First-principles data

We ran hybrid DFT (HSE06) on the carbon-hafnium pair (CN–HfAl) in 2H-AlN (charge +1, spin 1/2, about C3v symmetry, nucleus: C with 3 Al at 1.97 Å and 1 Hf at 2.09 Å, part of the defect and with the most spin) and found that its principal ¹³C hyperfine coupling constant of smallest magnitude is -3.15 MHz, its middle principal component of the carbon-13 HFC tensor (ordered by magnitude) is -3.15 MHz, its ¹³C hyperfine principal value Azz (largest in magnitude) is 174 MHz and its core polarisation term of the ¹³C isotropic HFCC is -66.5 MHz.